First-principles data

monoclinic S6Sn5 (C2/m), (010) facet, 11.2 Å film
functional: BEEF-vdW
E_surf: 0.43 J m⁻²

orthorhombic CuO6Ta2 (Imm2), niobium at the tantalum position, 1 in 8
functional: vdW-DF2
remark: doubtful: it includes the strain energy of another functional's geometry
substitution energy E_sub: 0.53 eV

Sc5MoN6 (C2/m), (010) surface, 9.3 Å film
functional: PBEsol
average DOS within approximately ±0.2 eV of the Fermi level: 0.500 states/eV per atom

orthorhombic CoHfNiZr (Amm2)
functional: PBEsol
S-wave velocity of the polycrystalline material: 1.946 km s⁻¹
elastic Debye temperature θ_D: 261.6 K

MnC2O6 (R-3), sheet, 4 layers
functional: r2SCAN+rVV10
max. atomic spin moment m_s: 2.693 μB

trigonal AgS2Y (P3m1)
functional: r²SCAN
formation energy from the elements: -1.59 eV/atom

orthorhombic Ag2Pd (Pnma), (100) facet, 11.5 Å film
functional: rev-vdW-DF2
remark: doubtful: it includes the strain energy of another functional's geometry
E_surf: 1.40 J m⁻²

YRu2Ge2 (I4/mmm)
functional: BEEF-vdW
average DOS within approximately ±0.2 eV of the Fermi level: 0.525 states/eV per atom

tetragonal AgGaPt2 (P4/mmm), silicon at the gallium position, 1 in 8
functional: HISS
average DOS within approximately ±0.4 eV of the Fermi level: 0.195 states/eV per atom

Pt8PdAl2 (C2/m), (100) surface, 13.3 Å film
functional: PBEsol
workfunction: 4.92 eV

tetragonal Fe3MnNi (I4mm)
functional: PBEsol
a: 2.781 Å
lattice constant c: 14.01 Å
ρ: 8.618 g/cm^3
avg. NN distance r_NN: 2.404 Å
shortest interatomic distance: 2.390 Å

BaCu2Se2 (P-3m1), (11-20) surface, 10.4 Å film
functional: PBEsol+D3
electron affinity (EA): 2.86 eV

rhombohedral Ba2PPd6Sn (R-3m), neutral vacant palladium site, 30-atom cell, from the pure elements
functional: r²SCAN
ΔE_f: 1.07 eV

TiCu2Al (Fm-3m), Zr substituting for Ti, 1 in 8
functional: N12
average DOS within approximately ±0.4 eV of the Fermi level: 0.483 states/eV per atom

tetragonal AgAl4Pd3Y2 (P-4m2), neutral vacant aluminum site (site 2 of 3), 30-atom cell
functional: PBEsol
remark: doubtful: it relaxed to a cell whose proportions differ from the given one's by over 8%
average DOS within approximately ±0.4 eV of the Fermi level: 0.596 states/eV per atom

cubic MgS8V4 (F-43m), (001) facet, 14.6 Å film
functional: HISS
remark: doubtful: the cells may be in different spin or electronic states, so their differences needn't come from the stated change
max. atomic spin moment m_s: 1.715 μB